DFT-PBEsol run on an α-In2Se3-type monolayer of Al2SSe2 (Se-Al-S-Al-Se from the bottom), in a form with sixfold metals and the middle anion centred (AbCaB), on the polar form's lattice (remark: not checked against measurements) finished: E − E_polar = 283.53 meV per 5-atom cell